Task: estimate the HISS+SOC result for the (110) surface of Sc5Se4S [I4/m] (12.0 Å film).
Answer: calculated energy band gap 0.00 eV

Task: estimate the HSE06+D3 result for In2Al5GaTe4S4 [Cm].
Answer: calculated energy band gap 0.63 eV

Task: estimate the r²SCAN result for the (100) Sr2HfS4 surface [Pbam] (film thickness 7.3 Å).
Answer: calculated energy band gap 1.83 eV

Task: estimate the DD-r2SCANH result for BaSr3Bi2S [I4mm].
Answer: calculated energy band gap 1.43 eV

Q: What does HSE12s give for IrRh2Co4 [C2/m]?
A: The calculated energy band gap is 0.00 eV.

Task: estimate the r²SCAN result for the (010) surface of La6BiSe5 [C2/m] (19.5 Å film).
Answer: calculated energy band gap 0.00 eV

Task: estimate the r²SCAN result for the (110) CrIr2Zn surface [P4/mmm] (film thickness 7.7 Å).
Answer: calculated energy band gap 0.00 eV

Q: What does HISS give for In2Ga2P3As [Cm]?
A: The calculated energy band gap is 1.60 eV.

Q: What does HSE give for CdZrF6 [Fm-3m]?
A: The calculated energy band gap is 8.18 eV.

Q: What does SG4 give for TiAuIn [Cmcm]?
A: The calculated energy band gap is 0.00 eV.

Task: estimate the LDA result for the (010) ZrNbNiP surface [P21/m] (film thickness 8.9 Å).
Answer: calculated energy band gap 0.00 eV

Q: What does GGA-PBEsol give for a slab model of the (100) surface of MoFePtNi (approximately 7 Å thick, with Ru on the outermost Fe sites)?
A: The calculated energy band gap is 0.00 eV.